Simulation summary

Crystal, Space group, Method, Result
Be3Ni2V, #191, r²SCAN, volume 9.8 Å³/atom
CsRb2BiF6, P21, r²SCAN, volume 22.4 Å³/atom
PtCOI2, #2, r2SCAN+rVV10, density 5.51 g/cm³; energy above competing phases 118 meV/atom; cohesive energy 4.32 eV/atom
lithium orthothiophosphate, #186, r2SCAN+rVV10, formation energy -1.05 eV/atom
Al2NiAc, #63, r²SCAN, volume 21.2 Å³/atom
PdBrCl, #4, r2SCAN+rVV10, net magnetic moment 0.00 μB/atom
TcCrO4, #109, r2SCAN+U, formation energy -1.98 eV/atom
Ga2K2Te3, #12, r2SCAN+rVV10, net magnetic moment 0.00 μB/atom
Bi3Zn4Na, #166, r²SCAN, volume 26.4 Å³/atom
NiKO2, #12, r2SCAN+U+rVV10, net magnetic moment 0.00 μB/atom
RbNiWCl6, P3m1, r2SCAN+U+rVV10, largest atomic moment 1.90 μB; magnetisation 0.00 T; lead of parallel spins over the best other order -6 meV per magnetic atom
Li2Mn2S3O12, #8, r2SCAN+U, largest atomic moment 4.25 μB; magnetisation 0.00 T; lead of parallel spins over the best other order -3 meV per magnetic atom
BeLi2GeO4, #121, r²SCAN, density 3.62 g/cm³; energy above competing phases 33 meV/atom; cohesive energy 5.09 eV/atom
SnHgRb2, #63, r²SCAN, formation energy -0.32 eV/atom
Zn8Ir4Sr3, #139, GGA-PBE, volume 20.2 Å³/atom
lanthanum iron arsenide oxide, #129, r²SCAN, net magnetic moment 0.00 μB/atom
AuFeLi2As2, #115, HSE, computed band gap 0.15 eV
K2CdSn, Cmcm, r²SCAN, net magnetic moment 0.00 μB/atom
Mg4P2Te, #160, HSE, computed band gap 1.55 eV
Ni2Cd5O8, #71, r²SCAN, largest atomic moment 1.64 μB; magnetisation 0.00 T; lead of parallel spins over the best other order -13 meV per magnetic atom
cubic VSrO3, -, r²SCAN, density 5.47 g/cm³; energy above competing phases -15 meV/atom; cohesive energy 6.04 eV/atom; states at Fermi level 0.27 per eV per atom
YLuLi2O4, #2, HSE, computed band gap 5.68 eV
K2NiF4-type distrontium titanate, -, r2SCAN+rVV10, net magnetic moment 0.00 μB/atom
Sc2HgSe4, #2, HSE, computed least direct gap 1.94 eV